{"compound": "AlAs (space group F-43m) doped with 6.8×10²⁰ cm⁻³ Ge occupying 3.12% of the As sublattice", "system": "periodic neutral impurities, r2SCAN lattice of the undoped host, spin-orbit coupling neglected", "method": "LAK on r2SCAN geometries", "remark": "the same calculation in HSE06 missed its lab check; the mass is rough, as the band is strongly mixed", "hole optical mass [mₑ]": 0.571, "Drude plasma frequency [eV]": 1.28}
{"compound": "reaction Rh(cod)(Cp)* → Rh(Cp)* + cod* on Rh(211) precovered with 7.3 CO per nm²", "system": "1.78 nm² cell, cod: 1,5-cyclooctadiene", "method": "harmonic transition-state theory on rev-vdW-DF2", "remark": "this method missed its lab check on clean surfaces' barriers; the barrier may be far too high, as the path may not begin at the reactant's lowest pose; DFT didn't follow the whole path; may be too fast, as any rise to the separated fragments isn't counted", "log₁₀ of the reaction probability per gas-surface collision at 300 °C, without blocking by the layer": 0.0}